Simulation summary

Compound & Symmetry & Theory & Energy offset between the first and second valence bands [eV] \\
\hline
Ga$_3$O$_3$N & No. 1 & r2SCAN & 0.23 \\